{"formula": "amorphous InGaZnO4 cooled from the melt at 3 K/ps", "case": "Ga atom (bonded to 4 O; 3.88 Å from the defect) at an O vacancy holding one H (charge +1; as H on metal; the missing O was bonded to 1 In, 1 Ga and 1 Zn; nearest metals In at 1.7 Å, Ga at 2.1 Å, Zn at 2.2 Å, Zn at 2.8 Å and Ga at 3.0 Å)", "xc": "r²SCAN", "remark": "such values missed their lab check; a learned potential made the glass", "⁷¹Ga quadrupole coupling constant (C_Q) [MHz]": -18.3, "EFG asymmetry parameter η": 0.09}
{"formula": "amorphous In-Ga-Zn oxide (In:Ga:Zn = 1:3:2)", "case": "Ga atom (bonded to 4 O; 2.97 Å from the defect) at interstitial H (charge +1; as a hydroxyl; nearest metals Zn at 2.5 Å, In at 2.5 Å, Ga at 2.5 Å, Zn at 2.6 Å and In at 2.7 Å)", "xc": "LAK on r2SCAN geometries", "remark": "such values missed their lab check; a learned potential made the glass", "⁷¹Ga quadrupole coupling constant (C_Q) [MHz]": 26.5}
{"formula": "amorphous indium gallium oxide with an atomic In:Ga ratio of 1:1", "case": "Ga atom (bonded to 4 O; 3.56 Å from the defect) at an O vacancy holding one H (charge -1; as H on metal; the missing O was bonded to 3 In and 1 Ga; nearest metals Ga at 1.7 Å, In at 1.8 Å, In at 2.5 Å, Ga at 3.6 Å and Ga at 3.7 Å)", "xc": "LAK on r2SCAN geometries", "remark": "such values missed their lab check; a learned potential made the glass; metals trap two of the electrons, and in HSE06 such forms are almost never as stable as charge +1", "⁷¹Ga quadrupole coupling constant (C_Q) [MHz]": 10.5}
{"formula": "amorphous gallium zinc oxide with an atomic Ga:Zn ratio of 1:2", "case": "Ga atom (bonded to 4 O; 3.47 Å from the defect) at an O vacancy (charge 0; the missing O was bonded to 2 Ga and 1 Zn; nearest metals Ga at 1.6 Å, Ga at 1.6 Å, Zn at 2.9 Å, Zn at 3.4 Å and Zn at 3.4 Å)", "xc": "r²SCAN", "remark": "such values missed their lab check; a learned potential made the glass; includes a lasting rearrangement of the glass", "⁷¹Ga quadrupole coupling constant (C_Q) [MHz]": 19.4, "EFG asymmetry parameter η": 0.45}
{"formula": "a-In–Ga–Zn–O with cation ratio In:Ga:Zn = 2:3:1", "case": "Ga atom (bonded to 4 O at 1.77 to 1.86 Å), defect-free, quenched sample 2", "xc": "HSE06 on r2SCAN geometries", "remark": "such values missed their lab check; a learned potential made the glass; the sign means little, as η is near 1", "⁷¹Ga quadrupole coupling constant (C_Q) [MHz]": 14.7}
{"formula": "amorphous indium gallium oxide with an atomic In:Ga ratio of 3:1", "case": "Ga atom (neighbours O at 1.82, 1.83 and 1.83 Å; H at 1.54 Å; nearest metal Ga at 2.87 Å; 1.54 Å from the defect) at an O vacancy holding two H (charge 0; as two H on metals; the missing O was bonded to 1 In and 2 Ga; nearest metals Ga at 1.9 Å, Ga at 2.0 Å, In at 2.3 Å, In at 3.2 Å and Ga at 3.2 Å)", "xc": "r²SCAN", "remark": "such values missed their lab check; a learned potential made the glass", "⁷¹Ga quadrupole coupling constant (C_Q) [MHz]": -12.4, "EFG asymmetry parameter η": 0.22}
{"formula": "a-In–Ga–Zn–O with cation ratio In:Ga:Zn = 2:1:2", "case": "Ga atom (bonded to 5 O; 3.61 Å from the defect) at interstitial H (charge -1; as H on metal; nearest metals Ga at 1.6 Å, Ga at 2.1 Å, Zn at 2.9 Å, Ga at 3.2 Å and Ga at 3.2 Å)", "xc": "HSE06 on r2SCAN geometries", "remark": "such values missed their lab check; a learned potential made the glass; usually not the lowest form at this charge; the sign means little, as η is near 1", "⁷¹Ga quadrupole coupling constant (C_Q) [MHz]": -12.4}
{"formula": "amorphous indium gallium oxide with an atomic In:Ga ratio of 1:2", "case": "Ga atom (bonded to 4 O; to 5 O without the defect; 2.17 Å from the defect) at an O vacancy holding two H (charge +2; as one H on metal and a hydroxyl; the missing O was bonded to 4 Ga; nearest metals Ga at 1.8 Å, Ga at 2.0 Å, Ga at 2.2 Å, Ga at 2.2 Å and Ga at 3.3 Å)", "xc": "LAK on r2SCAN geometries", "remark": "such values missed their lab check; a learned potential made the glass", "⁷¹Ga quadrupole coupling constant (C_Q) [MHz]": 15.9}
{"formula": "a-In–Ga–Zn–O with cation ratio In:Ga:Zn = 2:2:1", "case": "Ga atom (bonded to 4 O at 1.82 to 1.89 Å), defect-free, quenched sample 6", "xc": "r²SCAN", "remark": "such values missed their lab check; a learned potential made the glass", "⁷¹Ga quadrupole coupling constant (C_Q) [MHz]": 12.6, "EFG asymmetry parameter η": 0.23}
{"formula": "amorphous In-Ga-Zn oxide (In:Ga:Zn = 1:3:6)", "case": "Ga atom (with a share of the trapped electrons; neighbours O at 1.87, 1.91 and 1.96 Å; nearest metal In at 2.73 Å; 4.15 Å from the defect) at interstitial H (charge -1; as a hydroxyl; nearest metals Ga at 2.4 Å, Zn at 2.6 Å, In at 2.7 Å, In at 2.7 Å and Zn at 3.0 Å)", "xc": "r²SCAN", "remark": "such values missed their lab check; a learned potential made the glass; metals trap two of the electrons, and in HSE06 such forms are almost never as stable as charge +1", "⁷¹Ga quadrupole coupling constant (C_Q) [MHz]": 17.1, "EFG asymmetry parameter η": 0.60}
{"formula": "amorphous In-Ga-Zn oxide (In:Ga:Zn = 1:1:2)", "case": "Ga atom (bonded to 4 O; 3.84 Å from the defect) at an O vacancy (charge +2; the missing O was bonded to 2 In and 2 Zn; nearest metals Zn at 1.7 Å, In at 2.6 Å, Ga at 3.0 Å, Zn at 3.1 Å and Zn at 3.2 Å)", "xc": "LAK on r2SCAN geometries", "remark": "such values missed their lab check; a learned potential made the glass; includes a lasting rearrangement of the glass", "⁷¹Ga quadrupole coupling constant (C_Q) [MHz]": -23.5}
{"formula": "amorphous gallium zinc oxide with an atomic Ga:Zn ratio of 1:1", "case": "Ga atom (bonded to 4 O; 2.54 Å from the defect) at interstitial H (charge +1; as a hydroxyl; nearest metals Ga at 2.4 Å, Ga at 2.5 Å, Ga at 2.5 Å, Zn at 2.6 Å and Zn at 2.7 Å)", "xc": "r²SCAN", "remark": "such values missed their lab check; a learned potential made the glass", "⁷¹Ga quadrupole coupling constant (C_Q) [MHz]": 12.9, "EFG asymmetry parameter η": 0.73}
{"formula": "a-In–Ga–Zn–O with cation ratio In:Ga:Zn = 1:2:1", "case": "Ga atom (bonded to 4 O; 2.96 Å from the defect) at interstitial H (charge +1; as a hydroxyl; nearest metals Ga at 2.5 Å, In at 2.7 Å, Zn at 2.7 Å, In at 2.9 Å and Ga at 2.9 Å)", "xc": "HSE06 on r2SCAN geometries", "remark": "such values missed their lab check; a learned potential made the glass; the sign means little, as η is near 1", "⁷¹Ga quadrupole coupling constant (C_Q) [MHz]": 17.5}
{"formula": "non-crystalline Ga2O3", "case": "Ga atom (bonded to 6 O; 2.65 Å from the defect) at interstitial H (charge +1; as a hydroxyl; nearest metals Ga at 2.3 Å, Ga at 2.6 Å, Ga at 2.7 Å, Ga at 2.8 Å and Ga at 2.9 Å)", "xc": "LAK on r2SCAN geometries", "remark": "such values missed their lab check; a learned potential made the glass; includes a lasting rearrangement of the glass", "⁷¹Ga quadrupole coupling constant (C_Q) [MHz]": 10.3}
{"formula": "a-In–Ga–Zn–O with cation ratio In:Ga:Zn = 2:1:1", "case": "Ga atom (bonded to 5 O; 3.88 Å from the defect) at an O vacancy holding one H (charge -1; as H on metal; the missing O was bonded to 1 In, 1 Ga and 2 Zn; nearest metals In at 1.8 Å, Zn at 2.0 Å, Zn at 2.3 Å, Ga at 2.7 Å and Ga at 3.5 Å)", "xc": "HSE06 on r2SCAN geometries", "remark": "such values missed their lab check; a learned potential made the glass; it may ionize in a larger cell; metals trap two of the electrons, and in HSE06 such forms are almost never as stable as charge +1", "⁷¹Ga quadrupole coupling constant (C_Q) [MHz]": -13.9}
{"formula": "amorphous indium gallium oxide with an atomic In:Ga ratio of 1:5", "case": "Ga atom (neighbours O at 1.93, 1.94, 1.97 and 2.03 Å; H at 1.58 Å; nearest metal Ga at 2.73 Å; 1.58 Å from the defect) at an O vacancy holding two H (charge 0; as two H on metals; the missing O was bonded to 3 Ga; nearest metals Ga at 2.0 Å, Ga at 2.0 Å, Ga at 2.5 Å, Ga at 3.2 Å and Ga at 3.6 Å)", "xc": "LAK on r2SCAN geometries", "remark": "such values missed their lab check; a learned potential made the glass; the sign means little, as η is near 1", "⁷¹Ga quadrupole coupling constant (C_Q) [MHz]": -29.3, "EFG asymmetry parameter η": 0.96}
{"formula": "amorphous Ga-Zn oxide (Ga:Zn = 5:1)", "case": "Ga atom (neighbours O at 1.85, 1.86, 1.91 and 1.92 Å; nearest metal Ga at 3.18 Å; 2.85 Å from the defect) at an O vacancy (charge +2; the missing O was bonded to 2 Ga and 1 Zn; nearest metals Ga at 2.0 Å, Zn at 2.4 Å, Ga at 2.9 Å, Ga at 3.0 Å and Ga at 3.1 Å)", "xc": "LAK on r2SCAN geometries", "remark": "such values missed their lab check; a learned potential made the glass; includes a lasting rearrangement of the glass", "⁷¹Ga quadrupole coupling constant (C_Q) [MHz]": 27.8, "EFG asymmetry parameter η": 0.16}
{"formula": "amorphous gallium zinc oxide with an atomic Ga:Zn ratio of 2:1", "case": "Ga atom (bonded to 5 O; 3.54 Å from the defect) at an O vacancy (charge +2; the missing O was bonded to 1 Ga and 2 Zn; nearest metals Ga at 1.9 Å, Zn at 2.9 Å, Ga at 2.9 Å, Zn at 3.0 Å and Zn at 3.1 Å)", "xc": "HSE06 on r2SCAN geometries", "remark": "such values missed their lab check; a learned potential made the glass", "⁷¹Ga quadrupole coupling constant (C_Q) [MHz]": 11.7}